Simulation summary

amorphous SiO2 with 4.1 F per nm², reaction F* + aniline → NHPh* + HF, 1.45 nm² cell / r2SCAN+rVV10 (remark: one patch of a glass that a learned potential made; the slab has a lower form) / length of the new N-Si bond in the product: 1.70 Å